DFT results

monoclinic GaAl$_{5}$As$_{2}$P$_{4}$ (space group Cm, No. 8) | GFN1-xTB (tight binding) | mixing enthalpy with respect to C2/m GaAl$_{5}$As$_{6}$ and C2/m GaAl$_{5}$P$_{6}$ -35.98 meV per atom